Simulation summary

At the DFT (PBEsol) level, La2Co4SiGeN2 (space group #38) shows a mixing energy relative to LaCo2GeN and LaCo2SiN in the Cmcm structure of -0.142 meV atom⁻¹, a νH of 0.296, an aggregate compressional wave velocity VP of 5.889 km/s, a S-wave velocity of the polycrystalline material of 3.171 km/s and a Debye temperature (elastic) of 439.2 K.